DFT results

We ran r²SCAN with semicore states on an O atom (bonded to 2 In and 1 Ga at 1.90 to 2.18 Å) in low-density a-InGaZnO4 (ρ = 5.53 g/cm³) (pristine, quenched model 6) (remark: such values missed their lab check; a learned potential made the glass) and found that its quadrupole coupling C_Q of ¹⁷O is 5.63 MHz.